DFT results

C6H3I2NO3 in No. 2 was studied in rSCAN, where its mean electron mass equals 4.10 m_e.

Co6Ge5Ti in No. 65 was studied in DFT-PBEsol, where its volume equals 11.9 Å³/atom.

Within DFT (r2SCAN), In3Al2P5 in C2/m (+2.4% biaxial strain in the (001) plane) is found to have a longest distance from Al to its first shell of neighbours of 2.619 Å and a strain normal to the (001) plane of -1.725 %.

Within hybrid DFT (HSE06), La2Y2In2O in I4/mmm (on the lattice of La2Sc2In2O) is found to have a computed band gap of 0.00 eV.

Ga4AlInN6 in Cmmm (-1.6% uniaxial strain along [001]) was studied in hybrid DFT (HSE06), where its volume equals 9.7 Å³/atom.

PbTa2W3 in No. 65 was studied in DFT-PBEsol, where its energy of formation equals 0.35 eV/atom.

SSb3Y4 in No. 25 was studied in DFT-PBEsol, where its volume equals 27.5 Å³/atom.

Within MACE-MPA-0 (machine-learned potential), InNa4ScSe8Y2 in No. 12 is found to have an energy of formation of -1.45 eV/atom.

AuBiSn in No. 215 was studied in DFT (r2SCAN) (remark: doubtful), where its density of states within about 0.4 eV of the Fermi level equals 0.484 states/eV per atom.

Within MS1, I6K2Mn in No. 225 is found to have an energy of formation of -0.99 eV/atom.

Within DFT (LDA), AgInSr in No. 189 is found to have a density of states within about 0.2 eV of the Fermi level of 0.617 states/eV per atom.

Within r²SCAN+D3(BJ)-ATM, V2Pd2GeSi in Pmc21 (remark: doubtful: it includes the strain energy of another functional's geometry) is found to have an energy of formation of -0.45 eV/atom.

Within MACE-MPA-0 (machine-learned potential), Li6TiY2 in No. 191 is found to have an elastic constant C44 of 18.94 GPa, a Poisson's ratio (Hill average) of 0.304, a longitudinal speed of sound in a polycrystal of 4.555 km/s, a transverse speed of sound in a polycrystal of 2.415 km/s and an elastic Debye temperature of 289.1 K.

AgCd2Mg4Rh in No. 166 was studied in optB88-vdW, where its computed band gap equals 0.00 eV.

Co11NiRu2Zn2 in No. 139 (+2% biaxial strain in the (001) plane) was studied in DFT (LDA), where its net moment equals 0.64 μB/atom.

Within DFT (r2SCAN), a sheet of Sn2GeSe6 (+0.5% biaxial strain in its plane) is found to have an energy relative to the unstrained cell of 0.512 meV/atom and a mean in-plane stress, positive in tension of 0.445 N/m.

FeSi-type GeRh was studied in SevenNet-l3i5 (machine-learned potential), where its energy relative to the Pnma structure equals 36.78 meV/atom.

Hf7N4Ta in No. 156 (+1.6% biaxial strain in the (0001) plane) was studied in DFT (r2SCAN), where its strain normal to the (0001) plane equals -0.869 %.

Within SCAN+rVV10, LiFeSn2O6 in R3 (spins parallel) is found to have a net moment of 0.50 μB/atom.

Within DFT (LDA), Br2ISc in No. 12 (-1.2% biaxial strain in the (001) plane) is found to have a mean electron mass of 1.20 m_e.

La2Rh3Cd in R-3m was studied in PET-MAD-S 1.6 (machine-learned potential) (remark: without LO-TO splitting), where its top optical phonon equals 263 cm-1.

CoGe2Mn3V2 in No. 160 was studied in DFT-PBEsol, where its shear modulus (Hill average) equals 123.6 GPa, its Young's modulus (Hill average) equals 318.8 GPa, its elastic constant C11 equals 420.7 GPa, its elastic constant C12 equals 173.1 GPa, its elastic constant C13 equals 164.4 GPa and its elastic constant C33 equals 429.2 GPa.

Co2Mg3Sc2 in No. 12 was studied in DFT-PBEsol, where its volume equals 18.1 Å³/atom.

Within MACE-MPA-0 (machine-learned potential), CoCu6 in No. 166 is found to have a shear modulus (Hill average) of 51.08 GPa, a Young's modulus (Hill average) of 136.2 GPa, an elastic constant C11 of 233.7 GPa, an elastic constant C12 of 104.3 GPa, an elastic constant C13 of 75.75 GPa and an elastic constant C33 of 245.9 GPa.

PdTe5 in No. 12 (+2% biaxial strain in the (001) plane, other dimensions held) was studied in DFT-PBEsol (remark: doubtful: it relaxed to a cell whose proportions differ from the given one's by over 8%), where its density of states within about 0.2 eV of the Fermi level equals 0.257 states/eV per atom, its energy relative to the unstrained cell equals 7.527 meV/atom and its mean in-plane stress, positive in tension equals 2.142 GPa.

CS2 in Cmce was studied in DSH, where its computed smallest direct gap equals 5.980 eV.

ordered Ba0.5Ca0.5O in No. 129 was studied in HSE06+BSE, where its reflectance at 589 nm equals 11.96 % and its refractive index at 589 nm equals 2.057.

CaInNO in No. 29 was studied in DFT (r2SCAN), where its energy of formation equals -1.51 eV/atom.

Within DFT (r2SCAN), Ba2CdSe3 in Pnma is found to have an energy of formation of -1.86 eV/atom.

Within PET-OMat-S (machine-learned potential), EuIn2Ni2 in No. 12 is found to have an energy of formation of -0.32 eV/atom.

GeMg2Se4 in No. 227 was studied in LC-ωPBE (remark: doubtful: the cell may not be fully relaxed), where its volume equals 22.1 Å³/atom.

Within DFT (LDA), IrMoRhTa in No. 47 (on the lattice of WMoIrRh) (remark: doubtful) is found to have a mean Fermi velocity of 5.907 10⁵ m/s.